Calculated properties

reaction Ir(CH2CHCH2)(CO)3(g) + 19/2 O3(g) → Ir(s) + 6 CO2(g) + 2 H2(g) + 19/2 O2(g) + 1/2 H2O(g) by RPBE//rev-vdW-DF2 (remark: this method missed its lab check, putting depositions too far uphill) -> reaction energy from total electronic energies -34.30 eV, free energy of reaction, ΔG_r, at 200 °C and a partial pressure of 1 bar for each gas -39.02 eV, free energy of reaction, ΔG_r, at 300 °C and a partial pressure of 1 bar for each gas -39.97 eV, free energy of reaction, ΔG_r, at 400 °C and a partial pressure of 1 bar for each gas -40.91 eV